We ran PBEsol on CdO3Zn2 (Cm) (+2.4% biaxial strain in the (001) plane) and found that its distance from oxygen to the furthest atom in its first coordination sphere is 2.192 Å and its (001) out-of-plane strain is -2.253 %. We ran PBEsol on FLi2MnO2 (Cc) (+1% biaxial strain in the (001) plane) and found that its distance from oxygen to the furthest atom in its first coordination sphere is 2.285 Å and its (001) out-of-plane strain is -0.469 %. When ordered Mg0.375Zn0.625O (Pm) (-1% uniaxial strain along [001]) is calculated with r2SCAN, the distance from oxygen to the furthest atom in its first coordination sphere is 1.989 Å and the mean transverse normal strain is 0.350 %. When monoclinic ZrO2 (P21/c) (+2% biaxial strain in the (001) plane) is calculated with PBEsol, the distance from oxygen to the furthest atom in its first coordination sphere is 2.291 Å and the (001) out-of-plane strain is -1.771 %. When Cd2MnO4 (Fmmm) (at 2.5 GPa) is calculated with PBEsol, the distance from oxygen to the furthest atom in its first coordination sphere is 2.167 Å and the dilatation ΔV/V is -1.355 %. We ran PBE on monoclinic MoO4Rb2 (+1% uniaxial strain along [100]) and found that its distance from oxygen to the furthest atom in its first coordination sphere is 1.787 Å and its mean transverse normal strain is -0.305 %. When CdO6Sn5 (Cm) (-0.75% uniaxial strain along [100]) is calculated with PBE+D3(BJ), the distance from oxygen to the furthest atom in its first coordination sphere is 2.336 Å and the mean transverse normal strain is 0.103 %. We ran PBEsol on SiO2 (C2) (-1% uniaxial strain along [010]) and found that its distance from oxygen to the furthest atom in its first coordination sphere is 1.642 Å and its mean transverse normal strain is 0.310 %.